Co2TaO5 (P-1) was studied in r2SCAN+U, where its ρ equals 7.19 g cm⁻³.